First-principles data

[LDA] K2SbNbO6 (Pmm2, #25), neutral missing Sb atom, 40-atom cell: largest single-site spin moment (m_max) = 0.553 μ_B
[LAK] FePS3, 2D form: largest single-site spin moment (m_max) = 3.514 μ_B
[r2SCAN+rVV10] CrSiTe3 (R-3, #148), 2D form, 3 layers: largest single-site spin moment (m_max) = 3.199 μ_B
[rev-vdW-DF2] 2H-VTe2, 2D form, 1 layer: largest single-site spin moment (m_max) = 0.987 μ_B